{"formula": "Ba2F2MgTe2", "sg": "P-4m2", "xc": "PBE0", "average volume per atom [Å³ per atom]": 28.3}